Computed values

Co3Pd (P63/mmc) by MEAM (force field) => lowest optical phonon frequency at Γ (imaginary shown as negative) 141.1 1/cm
La6Co2Pd (P-31m) by PET-OMat-S (machine-learned potential) => lowest optical phonon frequency at Γ (imaginary shown as negative) 32.45 1/cm